DFT results

| formula | case | theory | remark | log10 of the net turnover frequency in s⁻¹ at 250 °C, neglecting competing reactions | log10 of the net turnover frequency in s⁻¹ at 400 °C, neglecting competing reactions | log10 of the net turnover frequency in s⁻¹ at 550 °C, neglecting competing reactions |
|---|---|---|---|---|---|---|
| OH-terminated monoclinic HfO$_{2}$(-111) (2.3 terminal and 2.3 bridging OH nm⁻²) | reaction O-[C3H9Si]* + MoO2Cl2 → O-MoO2Cl* + [C3H9Si]Cl at a full inhibitor layer of (dimethylamino)trimethylsilane (bound by SiMe3(NMe2) + H* → SiC3H9* + C2H7N; 3.1 per nm²), 1.31 nm² surface unit cell, gas-phase pressure of 10 Pa | transition-state theory on rev-vdW-DF2//r2SCAN+rVV10 | not checked against measurements; an unconfirmed saddle; with estimated vibrations | -9.2 | -7.5 | -6.5 |